| compound | symmetry | case | functional | remark | result |
|---|---|---|---|---|---|
| Ti₃O₅F | P1̄, no. 2 | - | r2SCAN+U | - | formation energy per atom -3.32 eV/atom |
| Ca3Si9B36C | R3m | at 300 K | DFT-r2SCAN | - | lattice thermal conductivity along the a axis 36 W/m-K; lattice thermal conductivity along the b axis 36 W/m-K; LTC along the c-axis 34 W/m-K |
| pyrochlore In₂Ir₂O₇ | - | - | DFT-r2SCAN | - | magnetization M 0.18 μB/atom |
| SbP3O9 | Cc | - | DFT-r2SCAN | signs depend on the cell's orientation | d31 1.2 pC/N; d32 2.4 pC/N; d33 -7.0 pC/N; d35 5.1 pC/N |